Simulation summary

compound; space group; method; result
Y3Co4Al4; I-43m, no. 217; r²SCAN with spin–orbit coupling; "orbital moment μL of Co with magnetisation parallel to [101] 0.048 μ_B; orbital moment μL of Co with magnetisation parallel to [1 0 −1] 0.048 μ_B"
K4EuP2S8; Ibam, no. 72; r²SCAN with spin–orbit coupling; "Eu orbital moment for magnetization along the b axis -0.040 μ_B; mL(Eu) with spins along the c direction -0.040 μ_B"
Mn2Ni3Si; P6_3/mmc, no. 194; r²SCAN with spin–orbit coupling; "mL(Mn) with spins along the c direction 0.015 μ_B; Mn orbital moment for magnetization along the a axis 0.013 μ_B"
Na4Mn2O5; Fddd, no. 70; r²SCAN with spin–orbit coupling; mL(Mn) with spins along the c direction -0.001 μ_B
Ni3Ir; Pmmn, no. 59; r²SCAN with spin–orbit coupling; "mL(Ir) with spins along the c direction 0.166 μ_B; Ir orbital moment for magnetization along the a axis 0.153 μ_B"
MnRu3Ga2; Cmmm, no. 65; r²SCAN with spin–orbit coupling; "Mn orbital moment for magnetization along the b axis 0.022 μ_B; Mn orbital moment for magnetization along the a axis 0.027 μ_B"
Cu4MnS4; I-42m; r²SCAN with spin–orbit coupling; "mL(Mn) with spins along the c direction -0.010 μ_B; Mn orbital moment for magnetization along the a axis -0.010 μ_B"
Y3Mn2N6; I4/mmm, no. 139; r²SCAN with spin–orbit coupling; "mL(Mn) with spins along the c direction -0.011 μ_B; Mn orbital moment for magnetization along the a axis -0.009 μ_B"
TaFe4B2; Cmmm; r²SCAN with spin–orbit coupling; "B orbital moment for magnetization along the a axis -0.003 μ_B; mL(Ta) with spins along the c direction 0.002 μ_B; mL(B) with spins along the c direction -0.003 μ_B"
CoNi2InC; P4/mmm, no. 123; r²SCAN with spin–orbit coupling; "mL(In) with spins along the c direction -0.003 μ_B; mL(C) with spins along the c direction -0.004 μ_B; Co orbital moment for magnetization along the a axis 0.026 μ_B; In orbital moment for magnetization along the a axis -0.001 μ_B"
Mn2Pd3; I4/mmm, no. 139; r²SCAN with spin–orbit coupling; "mL(Mn) with spins along the c direction 0.013 μ_B; orbital moment μL of Mn with magnetisation parallel to [110] 0.013 μ_B"
Rh4Cu3Ge; I4/mmm, no. 139; r²SCAN with spin–orbit coupling; "mL(Rh) with spins along the c direction 0.028 μ_B; Rh orbital moment for magnetization along the a axis 0.028 μ_B"
Rb2FeSe3; Cmcm, no. 63; r²SCAN with spin–orbit coupling; "Fe orbital moment for magnetization along the a axis 0.076 μ_B; mL(Fe) with spins along the c direction 0.075 μ_B"
MnFeAl2; I4/mmm; r²SCAN with spin–orbit coupling; "mL(Mn) with spins along the c direction 0.019 μ_B; mL(Fe) with spins along the c direction 0.047 μ_B; Mn orbital moment for magnetization along the a axis 0.016 μ_B; Fe orbital moment for magnetization along the a axis 0.047 μ_B"
Cr2NiPt6; Fmmm; r²SCAN with spin–orbit coupling; "mL(Ni) with spins along the c direction -0.006 μ_B; Cr orbital moment for magnetization along the b axis 0.041 μ_B; Ni orbital moment for magnetization along the b axis 0.021 μ_B"
RbLiMnSe2; I-4m2, no. 119; r²SCAN with spin–orbit coupling; "mL(Mn) with spins along the c direction 0.019 μ_B; orbital moment μL of Mn with magnetisation parallel to [1 −1 0] 0.015 μ_B"
Hf4Fe2In5; P2/m, no. 10; r²SCAN with spin–orbit coupling; "Fe orbital moment for magnetization along the b axis 0.038 μ_B; orbital magnetic moment of iron with spins along [1 0 −0.39] 0.052 μ_B"
Ca2Mn2Ge2N; C2/m, no. 12; r²SCAN with spin–orbit coupling; "Mn orbital moment for magnetization along the b axis 0.006 μ_B; Ge orbital moment for magnetization along the b axis 0.001 μ_B; orbital moment μL of Mn with magnetisation parallel to [304] 0.009 μ_B; orbital moment μL of Ge with magnetisation parallel to [304] 0.003 μ_B"
MnPt2; Cmcm, no. 63; r²SCAN with spin–orbit coupling; "Mn orbital moment for magnetization along the a axis 0.042 μ_B; Mn orbital moment for magnetization along the b axis 0.034 μ_B"
BiRuSbO6; P-31c, no. 163; r²SCAN with spin–orbit coupling; "mL(Ru) with spins along the c direction -0.014 μ_B; mL(O) with spins along the c direction 0.003 μ_B; orbital moment μL of Ru with magnetisation parallel to [1 −1 0] 0.081 μ_B; orbital moment μL of O with magnetisation parallel to [1 −1 0] 0.003 μ_B"
ScZrFeCo; P4mm, no. 99; r²SCAN with spin–orbit coupling; "mL(Fe) with spins along the c direction 0.028 μ_B; Fe orbital moment for magnetization along the a axis 0.035 μ_B"
Rh3PdPt3; R-3, no. 148; r²SCAN with spin–orbit coupling; "mL(Rh) with spins along the c direction 0.052 μ_B; mL(Pd) with spins along the c direction 0.014 μ_B; mL(Pt) with spins along the c direction 0.073 μ_B; Rh orbital moment for magnetization along the a axis 0.058 μ_B; Pd orbital moment for magnetization along the a axis 0.014 μ_B; Pt orbital moment for magnetization along the a axis 0.068 μ_B"
MnCo4Ni8; C2/m, no. 12; r²SCAN with spin–orbit coupling; "orbital moment μL of Mn with magnetisation parallel to [301] 0.015 μ_B; orbital moment μL of Mn with magnetisation parallel to [1 0 −2] 0.012 μ_B"
CsGdS2; R-3m, no. 166; r²SCAN with spin–orbit coupling; "orbital magnetic moment of gadolinium with spins along [0.12 0.24 1] 0.018 μ_B; Gd orbital moment for magnetization along the a axis 0.017 μ_B"